At the r2SCAN molecular dynamics level, the recoil ejection of O from the surface of bare amorphous HfO2 (kick along the outward normal to the O atom, which has 2 O-Hf bonds to the surface and is outermost, 1.19 nm² cell at 0 K, one trajectory after a recoil of 10.46 eV) (remark: a learned potential made the glass) shows a ΔPE at 4.93 fs of 1.78 eV, a ΔPE at 10.66 fs of 4.83 eV, a ΔPE at 16.67 fs of 6.89 eV, a ΔPE at 25.9 fs of 8.12 eV, a ΔPE at 36.91 fs of 8.71 eV and a ΔPE at 49.61 fs of 9.09 eV.
At the r2SCAN + a Boltzmann size-effect model level, ZrSi2-type LuGe2 ((100) top surface, current along [001], single crystal with fully diffuse surfaces) (remark: not checked against measurements; its bulk resistivity comes from a calculation that missed its lab check) shows a thin-film resistivity at 295 K and 5 nm thickness of 26.8 μΩ·cm, a thin-film resistivity at 295 K and 10 nm thickness of 21.5 μΩ·cm and a thin-film resistivity at 295 K and 20 nm thickness of 18.8 μΩ·cm.
According to rev-vdW-DF2, loss of one H atom from adsorbed CH3C(CH)CH3 to the surface, forming CH3C(C)CH3* and H*, on Al-terminated Al3Ti(110) (remark: not checked against measurements) has a reaction energy relative to isolated adsorbed species, without coadsorbate interactions of 0.17 eV.
At the HSE06 level, the V_Se–V_Se vacancy pair (adjacent sites, same plane) in free-standing puckered ML GeSe (remark: the same atoms are lower as another defect; not checked against measurements) shows a binding energy Eb (isolated defects minus complex) for neutral defects of 0.69 eV.
According to HSE06, a substitutional osmium impurity at the silicon site (Os_{Si}) in alpha-quartz SiO2 in P3221 (in its lowest form at each charge) (remark: the spin is unsure; not checked against measurements) has a lowest eigenvalue of the elastic dipole tensor in charge state 0 (positive for lattice expansion) of -2.5 eV, a median of the three elastic dipole tensor eigenvalues for the defect with charge 0 (positive when the crystal tends to expand) of 3.3 eV and a largest principal value of the elastic dipole tensor in charge state 0 (positive for lattice expansion) of 5.0 eV.
According to HSE06+rVV10 on r2SCAN+rVV10 geometries, single Ru atom on freestanding monolayer 1H-WSe2 with an O_Se substitutional defect in the upper face (where it lands from above, in a periodic sheet of 81 atoms) has an absolute HOMO level on the vacuum scale, atom side of -5.01 eV and an energy of the lowest unoccupied state referenced to the atom-side vacuum level of -3.47 eV.
At the PBE0-D3(BJ) level, the gas-phase reaction Si(tBu)(OMe)3 → Si(OMe)3 + tBu shows a reactant Si-C distance to the leaving group of 1.867 Å, a total Wiberg-Mayer bond order to the leaving ligand of 0.79, a relaxed force constant of the dissociating bond of 289 N/m, a net Bader charge on the leaving group in the reactant of -0.68 e and an electronic bond dissociation energy without fragment relaxation of 400 kJ mol⁻¹.
According to a collision-limit estimate on ωB97M-V//PBE0-D3(BJ), the gas-phase reaction IrCp(CO)(PMe3) → IrCp(PMe3) + CO (remark: not checked against measurements) has a maximum possible log10 k∞ at 200 °C, k∞ in s⁻¹ of -13.1, a maximum possible log10 k∞ at 300 °C, k∞ in s⁻¹ of -7.6 and a maximum possible log10 k∞ at 400 °C, k∞ in s⁻¹ of -3.7.